Relaxed structures from a DFT study of Au on Ge's site at the 90° Shockley partial in Ge (Fd-3m)

They can include metastable forms and reference structures, such as a clean host or a free molecule. Learned potentials proposed many of the starting structures, and made any amorphous part.

The defect in the dipole's cell (AuGe575, charge -1), relaxed in r2SCAN:
576
Lattice="19.6782 -19.7375 0.0104 21.9969 19.7375 -0.0297 0 0 16.0607" pbc="T T T"
Ge 20.503 -16.854 0.015
Ge 22.783 -16.013 0.013
Ge 15.728 -13.579 0.012
Ge 22.697 -13.553 0.008
Ge 18.047 -12.743 0.013
Ge 24.975 -12.682 0.005
Ge 11.004 -10.315 0.015
Ge 18.021 -10.274 0.008
Ge 24.955 -10.237 0.001
Ge 20.345 -9.449 0.006
Ge 20.381 -6.987 0.006
Ge 15.731 -6.165 0.001
Ge 22.706 -6.157 0
Ge 29.591 -6.152 0.01
Ge 8.614 -6.149 0.007
Ge 36.349 -3.812 -0.006
Ge 15.834 -3.693 0.001
Ge 22.818 -3.697 0
Ge 29.637 -3.699 0.012
Ge 3.833 -2.876 0.019
Ge 18.207 -2.883 0
Ge 18.516 -0.429 0.006
Ge 1.13 0.416 0.031
Ge 28.164 2.829 -0.017
Ge 35.512 2.793 0.005
Ge 7.671 2.923 -0.007
Ge 21.147 2.868 0
Ge 14.352 3.021 0.014
Ge 30.592 3.542 0.026
Ge 23.494 3.7 -0.002
Ge 37.814 3.692 -0.003
Ge 16.656 3.762 0
Ge 30.643 6.056 0.006
Ge 16.719 6.198 0.003
Ge 23.606 6.162 -0.003
Ge 32.989 6.911 -0.012
Ge 19.025 7.004 -0.004
Ge 25.949 6.973 -0.002
Ge 25.981 9.441 -0.004
Ge 19.049 9.451 -0.002
Ge 14.463 10.254 0.019
Ge 21.352 10.281 -0.009
Ge 28.317 10.251 0.003
Ge 21.319 12.738 -0.011
Ge 28.293 12.732 -0.008
Ge 16.733 13.496 -0.011
Ge 23.623 13.565 -0.013
Ge 23.527 16.025 -0.014
Ge 18.913 16.829 -0.009
Ge 3.496 -0.412 0.08
Ge 7.948 0.453 0.07
Ge 14.443 12.685 0.054
Ge 31.96 -2.976 0.155
Ge 13.915 0.642 0.272
Ge 32.536 -0.664 0.852
Ge 11.597 0.653 1.303
Ge 34.85 -0.648 1.795
Ge 11.037 3.006 1.839
Ge 12.198 -6.089 1.942
Ge 12.233 -3.581 1.873
Ge 8.715 7.077 1.935
Ge 17.044 -16.858 2.022
Ge 19.338 -16.016 2.025
Ge 19.234 -13.558 2.017
Ge 26.124 -13.52 1.997
Ge 14.499 -12.805 2.018
Ge 21.536 -12.729 2.014
Ge 14.5 -10.307 2.01
Ge 21.506 -10.271 2.01
Ge 28.379 -10.237 1.979
Ge 16.84 -9.468 2.018
Ge 30.692 -9.48 1.997
Ge 9.837 -9.447 2.023
Ge 23.809 -9.432 2.01
Ge 30.687 -7.06 2.001
Ge 16.877 -6.987 2.02
Ge 23.841 -6.98 2.008
Ge 9.845 -6.934 2.01
Ge 19.223 -6.171 2.015
Ge 26.151 -6.157 2
Ge 5.038 -3.689 2.031
Ge 19.331 -3.704 2.019
Ge 26.243 -3.703 2.002
Ge 35.25 -3.044 2.025
Ge 21.681 -2.874 2.006
Ge 28.556 -2.899 2.034
Ge 7.359 -2.826 2.042
Ge 14.677 -2.819 1.985
Ge 21.941 -0.417 2
Ge 28.778 -0.435 1.962
Ge 17.481 0.42 2.034
Ge 24.302 0.414 1.954
Ge 39.376 0.416 1.988
Ge 4.263 2.889 2.014
Ge 17.713 2.877 2.012
Ge 24.638 2.865 2.003
Ge 34.163 3.511 2.002
Ge 20.034 3.703 2.008
Ge 27.027 3.664 2.008
Ge 6.506 3.774 1.978
Ge 13.266 3.902 1.994
Ge 34.154 6.036 1.994
Ge 27.116 6.138 2.005
Ge 20.143 6.16 2.004
Ge 13.295 6.309 2.006
Ge 29.486 6.908 2.031
Ge 15.608 7.03 2.011
Ge 22.462 6.995 2.002
Ge 29.506 9.415 2.009
Ge 15.615 9.456 2.021
Ge 22.5 9.456 2.001
Ge 17.909 10.273 2.008
Ge 24.821 10.282 1.999
Ge 17.876 12.715 2.009
Ge 24.798 12.748 1.998
Ge 20.161 13.552 2.001
Ge 27.119 13.579 1.999
Ge 20.067 16.002 1.997
Ge 22.341 16.847 1.994
Ge 22.023 19.309 2.002
Ge 32.983 -6.291 2.102
Ge 15.168 -0.386 2.08
Ge 4.669 0.437 2.088
Ge 31.693 2.753 2.111
Ge 32.978 -3.87 2.16
Ge 7.084 -0.354 2.196
Ge 31.065 0.356 2.464
Ge 11.735 -0.355 3.606
Ge 11.131 -2.766 3.909
Ge 35.817 0.353 3.857
Ge 9.882 3.859 3.861
Ge 9.87 6.283 3.919
Ge 20.512 -16.85 4.032
Ge 22.79 -16.008 4.032
Ge 15.727 -13.587 4.021
Ge 22.69 -13.556 4.023
Ge 18.047 -12.751 4.023
Ge 24.977 -12.723 4.015
Ge 11.006 -10.312 4.027
Ge 18.023 -10.284 4.021
Ge 24.941 -10.278 4.013
Ge 20.345 -9.459 4.018
Ge 27.233 -9.457 3.996
Ge 13.334 -9.435 4.008
Ge 20.38 -6.997 4.017
Ge 27.238 -7.029 4.007
Ge 13.352 -6.929 3.985
Ge 29.548 -6.296 4.008
Ge 22.7 -6.163 4.015
Ge 8.684 -6.059 4.029
Ge 15.714 -6.134 4.026
Ge 29.572 -3.891 4.02
Ge 15.788 -3.652 4.033
Ge 22.804 -3.706 4.011
Ge 8.672 -3.536 4.022
Ge 3.808 -2.887 4.031
Ge 18.182 -2.867 4.027
Ge 25.126 -2.88 4.007
Ge 3.478 -0.423 4.038
Ge 25.334 -0.421 3.988
Ge 38.211 -0.44 3.951
Ge 1.151 0.425 4.015
Ge 20.841 0.418 4.034
Ge 27.653 0.38 3.95
Ge 28.15 2.814 4.041
Ge 35.49 2.819 3.984
Ge 14.287 2.911 3.979
Ge 21.151 2.871 4.015
Ge 7.617 3.02 4.014
Ge 16.602 3.707 4.015
Ge 23.497 3.706 4.006
Ge 37.81 3.683 3.991
Ge 16.697 6.158 4.016
Ge 23.613 6.172 4.006
Ge 32.995 6.915 4.011
Ge 19.007 6.979 4.011
Ge 25.956 6.993 4.005
Ge 12.158 7.078 4.011
Ge 19.04 9.429 4.01
Ge 12.153 9.497 4.017
Ge 25.997 9.468 4.005
Ge 14.472 10.236 4.037
Ge 21.343 10.268 4.011
Ge 28.34 10.293 4.008
Ge 21.313 12.725 4.008
Ge 28.34 12.79 4.001
Ge 16.733 13.509 4.028
Ge 23.614 13.554 4.005
Ge 23.514 16.012 4
Ge 18.918 16.842 4.004
Ge 36.357 -3.789 4.053
Ge 18.479 -0.412 4.085
Ge 14.028 0.447 4.061
Ge 30.599 3.574 4.146
Ge 30.637 6.077 4.078
Ge 14.462 12.655 4.071
Ge 31.806 -3.005 4.173
Ge 8.046 0.631 4.301
Ge 31.212 -0.659 4.736
Ge 10.356 0.643 5.342
Ge 28.894 -0.641 5.769
Ge 34.914 -0.46 5.949
Ge 10.917 2.986 5.869
Ge 17.017 -16.866 6.036
Ge 19.319 -16.029 6.038
Ge 19.223 -13.568 6.035
Ge 26.121 -13.506 6.038
Ge 14.55 -12.748 6.029
Ge 21.527 -12.741 6.033
Ge 14.527 -10.269 6.014
Ge 21.494 -10.283 6.03
Ge 28.385 -10.251 5.999
Ge 16.86 -9.45 6.026
Ge 23.797 -9.454 6.021
Ge 30.686 -9.454 6.034
Ge 9.837 -9.45 6.036
Ge 16.892 -6.98 6.022
Ge 23.82 -7.006 6.024
Ge 30.683 -7.034 6.041
Ge 9.845 -6.943 6.033
Ge 19.235 -6.169 6.024
Ge 26.125 -6.199 6.017
Ge 12.193 -6.095 6.009
Ge 26.183 -3.763 6.021
Ge 5.021 -3.711 6.029
Ge 19.342 -3.708 6.023
Ge 12.222 -3.59 5.984
Ge 28.488 -3.024 6.008
Ge 21.689 -2.874 6.021
Ge 35.179 -2.931 6.023
Ge 7.321 -2.823 6.02
Ge 21.957 -0.42 6.025
Ge 24.281 0.428 6.003
Ge 39.365 0.41 5.959
Ge 4.267 2.901 6.03
Ge 17.697 2.871 6.029
Ge 24.621 2.879 6.019
Ge 13.227 3.748 5.997
Ge 20.028 3.696 6.021
Ge 26.994 3.693 6.02
Ge 34.311 3.655 6.027
Ge 6.517 3.796 6.043
Ge 34.228 6.132 6.015
Ge 13.263 6.195 6.006
Ge 20.139 6.157 6.02
Ge 27.101 6.162 6.018
Ge 15.575 6.981 6.025
Ge 22.462 6.986 6.017
Ge 29.457 6.966 6.047
Ge 8.73 7.053 5.955
Ge 15.601 9.417 6.039
Ge 22.499 9.447 6.017
Ge 29.495 9.452 6.025
Ge 17.902 10.239 6.02
Ge 24.819 10.271 6.015
Ge 17.882 12.68 6.018
Ge 24.792 12.737 6.011
Ge 20.158 13.553 6.014
Ge 27.111 13.559 6.01
Ge 20.077 16.011 6.011
Ge 22.353 16.852 6.01
Ge 22.048 19.319 5.992
Ge 32.988 -6.276 6.076
Ge 32.961 -3.858 6.125
Ge 14.633 -2.816 6.067
Ge 6.802 -0.384 6.131
Ge 4.498 0.433 6.071
Ge 17.306 0.427 6.097
Ge 31.986 2.789 6.127
Ge 14.883 -0.346 6.202
Ge 32.634 0.376 6.392
Ge 10.226 -0.389 7.62
Ge 27.874 0.355 7.837
Ge 10.853 -2.803 7.916
Ge 25.471 -0.422 7.942
Ge 36.026 0.365 7.945
Ge 9.886 3.848 7.911
Ge 20.502 -16.855 8.05
Ge 22.783 -16.015 8.046
Ge 15.732 -13.572 8.044
Ge 22.694 -13.557 8.041
Ge 18.05 -12.74 8.045
Ge 24.973 -12.687 8.037
Ge 11.007 -10.306 8.045
Ge 18.022 -10.272 8.041
Ge 24.95 -10.244 8.033
Ge 13.344 -9.461 8.024
Ge 20.345 -9.45 8.039
Ge 27.251 -9.423 8.007
Ge 13.379 -6.971 8
Ge 20.379 -6.987 8.039
Ge 27.275 -6.984 8.024
Ge 15.733 -6.162 8.032
Ge 22.704 -6.16 8.035
Ge 29.583 -6.181 8.045
Ge 8.615 -6.148 8.04
Ge 36.344 -3.798 8.002
Ge 8.531 -3.67 8.029
Ge 15.835 -3.691 8.033
Ge 22.809 -3.698 8.035
Ge 18.209 -2.882 8.033
Ge 25.139 -2.871 8.028
Ge 18.512 -0.428 8.038
Ge 38.337 -0.439 7.993
Ge 20.845 0.415 8.02
Ge 28.193 2.816 7.979
Ge 35.519 2.807 8.038
Ge 7.67 2.922 8.026
Ge 21.145 2.868 8.031
Ge 14.351 3.021 8.046
Ge 23.492 3.702 8.031
Ge 37.821 3.698 8.028
Ge 16.655 3.763 8.034
Ge 30.643 6.081 8.031
Ge 16.719 6.198 8.036
Ge 23.605 6.163 8.028
Ge 9.863 6.272 7.965
Ge 32.994 6.925 8.019
Ge 12.161 7.049 8.009
Ge 19.025 7.003 8.029
Ge 25.946 6.978 8.03
Ge 19.05 9.449 8.032
Ge 25.981 9.446 8.026
Ge 12.158 9.473 8.019
Ge 14.467 10.244 8.042
Ge 21.352 10.282 8.024
Ge 28.316 10.256 8.038
Ge 21.32 12.739 8.023
Ge 28.292 12.736 8.026
Ge 16.731 13.504 8.01
Ge 23.624 13.567 8.021
Ge 23.53 16.027 8.022
Ge 18.91 16.833 8.009
Ge 29.622 -3.738 8.054
Ge 3.835 -2.877 8.053
Ge 3.495 -0.412 8.119
Ge 1.128 0.415 8.073
Ge 7.948 0.452 8.103
Ge 30.614 3.578 8.057
Ge 14.449 12.671 8.068
Ge 31.943 -3.004 8.166
Ge 13.916 0.643 8.305
Ge 32.456 -0.647 8.639
Ge 11.598 0.652 9.336
Ge 34.75 -0.643 9.759
Ge 12.234 -3.581 9.905
Ge 28.749 -0.429 9.946
Ge 11.037 3.006 9.871
Ge 26.125 -13.517 10.03
Ge 14.496 -12.808 10.049
Ge 21.535 -12.73 10.046
Ge 14.5 -10.308 10.04
Ge 21.506 -10.272 10.043
Ge 28.381 -10.233 10.013
Ge 30.69 -9.469 10.036
Ge 23.81 -9.431 10.043
Ge 23.843 -6.98 10.043
Ge 30.687 -7.045 10.047
Ge 9.846 -6.936 10.043
Ge 19.223 -6.171 10.049
Ge 26.153 -6.154 10.033
Ge 12.199 -6.089 9.974
Ge 26.253 -3.703 10.038
Ge 35.238 -3.026 10.02
Ge 21.683 -2.875 10.043
Ge 14.678 -2.819 10.017
Ge 21.959 -0.419 10.021
Ge 24.328 0.407 9.973
Ge 39.348 0.41 10.033
Ge 4.264 2.891 10.046
Ge 17.714 2.877 10.045
Ge 24.652 2.86 10.023
Ge 34.148 3.504 10.027
Ge 27.045 3.649 10.017
Ge 20.036 3.702 10.041
Ge 6.507 3.776 10.011
Ge 13.266 3.902 10.027
Ge 34.151 6.031 10.022
Ge 27.123 6.127 10.022
Ge 20.144 6.159 10.036
Ge 13.296 6.309 10.04
Ge 15.607 7.034 10.043
Ge 22.464 6.993 10.035
Ge 8.716 7.08 9.968
Ge 29.508 9.413 10.042
Ge 22.5 9.455 10.034
Ge 17.907 10.278 10.037
Ge 24.822 10.28 10.032
Ge 17.87 12.721 10.034
Ge 24.798 12.747 10.031
Ge 20.156 13.556 10.03
Ge 27.119 13.578 10.034
Ge 20.056 16.007 10.023
Ge 22.334 16.849 10.025
Ge 22.005 19.31 10.042
Ge 17.038 -16.862 10.058
Ge 19.333 -16.018 10.058
Ge 19.231 -13.56 10.051
Ge 16.839 -9.468 10.05
Ge 9.839 -9.449 10.056
Ge 16.877 -6.987 10.052
Ge 32.991 -6.303 10.107
Ge 5.038 -3.689 10.066
Ge 19.333 -3.703 10.052
Ge 28.561 -2.883 10.064
Ge 7.359 -2.827 10.074
Ge 15.171 -0.386 10.114
Ge 4.671 0.438 10.122
Ge 17.485 0.42 10.069
Ge 31.693 2.699 10.109
Ge 29.491 6.906 10.063
Ge 15.613 9.462 10.053
Ge 32.99 -3.891 10.167
Ge 7.085 -0.354 10.229
Ge 31.045 0.281 10.342
Ge 11.736 -0.356 11.638
Ge 11.131 -2.767 11.94
Ge 35.702 0.316 11.888
Ge 9.883 3.861 11.893
Ge 24.986 -12.705 12.047
Ge 24.96 -10.254 12.045
Ge 13.332 -9.442 12.039
Ge 27.255 -9.416 12.027
Ge 20.383 -6.998 12.05
Ge 27.281 -6.975 12.04
Ge 13.352 -6.933 12.016
Ge 22.704 -6.16 12.048
Ge 29.59 -6.181 12.045
Ge 22.819 -3.704 12.046
Ge 25.143 -2.873 12.044
Ge 25.365 -0.42 12.01
Ge 38.14 -0.446 11.983
Ge 1.145 0.426 12.046
Ge 27.687 0.372 11.998
Ge 35.461 2.794 12.015
Ge 14.289 2.91 12.01
Ge 21.161 2.868 12.044
Ge 7.619 3.022 12.045
Ge 16.602 3.709 12.047
Ge 23.51 3.697 12.033
Ge 37.787 3.666 12.022
Ge 16.697 6.163 12.048
Ge 23.619 6.164 12.035
Ge 9.871 6.286 11.951
Ge 32.991 6.9 12.042
Ge 19.007 6.981 12.041
Ge 25.965 6.978 12.03
Ge 12.158 7.082 12.043
Ge 19.038 9.432 12.039
Ge 12.153 9.502 12.05
Ge 26.001 9.457 12.033
Ge 21.341 10.269 12.041
Ge 28.343 10.285 12.041
Ge 21.308 12.727 12.038
Ge 28.341 12.784 12.035
Ge 23.61 13.554 12.036
Ge 23.506 16.011 12.031
Ge 18.903 16.845 12.03
Ge 20.513 -16.847 12.064
Ge 22.792 -16.001 12.063
Ge 15.716 -13.601 12.052
Ge 22.698 -13.546 12.054
Ge 18.039 -12.758 12.055
Ge 11.006 -10.323 12.058
Ge 18.02 -10.29 12.052
Ge 20.343 -9.46 12.051
Ge 8.684 -6.062 12.06
Ge 15.713 -6.136 12.057
Ge 36.339 -3.777 12.067
Ge 15.789 -3.652 12.064
Ge 29.686 -3.741 12.06
Ge 8.672 -3.538 12.054
Ge 3.803 -2.887 12.062
Ge 18.184 -2.867 12.06
Ge 3.473 -0.422 12.069
Ge 18.494 -0.413 12.116
Ge 14.029 0.447 12.092
Ge 20.864 0.413 12.063
Ge 28.153 2.806 12.056
Ge 30.645 6.037 12.099
Ge 14.469 10.247 12.069
Ge 14.453 12.669 12.1
Ge 16.725 13.521 12.05
Ge 31.974 -2.883 12.157
Ge 30.601 3.518 12.155
Ge 8.049 0.632 12.331
Au 31.285 -0.528 12.667
Ge 10.358 0.643 13.372
Ge 29.016 -0.428 13.88
Ge 10.919 2.986 13.9
Ge 14.517 -10.288 14.045
Ge 28.39 -10.24 14.028
Ge 12.192 -6.098 14.039
Ge 26.155 -6.147 14.046
Ge 26.267 -3.701 14.049
Ge 12.221 -3.593 14.014
Ge 28.566 -2.851 14.038
Ge 7.319 -2.823 14.049
Ge 34.826 -0.5 14.023
Ge 24.315 0.418 14.038
Ge 39.338 0.401 13.979
Ge 13.228 3.748 14.027
Ge 20.033 3.695 14.048
Ge 27.002 3.683 14.046
Ge 34.204 6.087 14.047
Ge 13.264 6.194 14.034
Ge 20.141 6.156 14.048
Ge 27.106 6.15 14.049
Ge 22.466 6.982 14.044
Ge 8.732 7.062 13.984
Ge 22.499 9.445 14.045
Ge 17.899 10.245 14.048
Ge 24.822 10.265 14.042
Ge 17.873 12.686 14.044
Ge 24.791 12.732 14.039
Ge 20.152 13.554 14.043
Ge 27.11 13.558 14.04
Ge 20.063 16.011 14.039
Ge 22.342 16.852 14.039
Ge 22.032 19.319 14.016
Ge 17.009 -16.872 14.064
Ge 19.313 -16.03 14.067
Ge 19.224 -13.568 14.065
Ge 26.124 -13.5 14.068
Ge 14.53 -12.774 14.059
Ge 21.53 -12.735 14.062
Ge 21.503 -10.275 14.06
Ge 9.837 -9.457 14.065
Ge 16.852 -9.461 14.056
Ge 23.809 -9.434 14.051
Ge 30.685 -9.434 14.059
Ge 16.889 -6.987 14.052
Ge 23.846 -6.981 14.054
Ge 30.688 -7.007 14.065
Ge 9.844 -6.949 14.063
Ge 32.992 -6.259 14.117
Ge 19.232 -6.172 14.054
Ge 5.019 -3.712 14.057
Ge 19.345 -3.709 14.053
Ge 21.694 -2.874 14.051
Ge 35.203 -2.947 14.075
Ge 14.632 -2.818 14.097
Ge 21.981 -0.421 14.061
Ge 4.501 0.436 14.097
Ge 17.313 0.426 14.124
Ge 4.27 2.904 14.058
Ge 17.701 2.87 14.057
Ge 24.63 2.871 14.051
Ge 34.263 3.59 14.061
Ge 6.519 3.801 14.072
Ge 29.467 6.938 14.072
Ge 15.573 6.989 14.056
Ge 15.596 9.429 14.072
Ge 29.499 9.432 14.055
Ge 32.973 -3.835 14.151
Ge 6.803 -0.384 14.158
Ge 14.887 -0.348 14.232
Ge 31.929 2.664 14.153
Ge 32.512 0.207 14.634
Ge 10.225 -0.389 15.649
Ge 10.852 -2.804 15.945
Ge 27.868 0.379 15.917
Ge 9.886 3.85 15.94
Ge 27.256 -9.411 16.036
Ge 13.377 -6.975 16.03
Ge 25.152 -2.866 16.047
Ge 25.474 -0.418 16.015
Ge 38.335 -0.445 16.025
Ge 20.849 0.415 16.047
Ge 36.02 0.356 15.968
Ge 9.863 6.273 15.993
Ge 12.161 7.05 16.034
Ge 12.158 9.474 16.039
Ge 13.34 -9.467 16.054
Ge 27.286 -6.968 16.051
Ge 8.53 -3.67 16.057
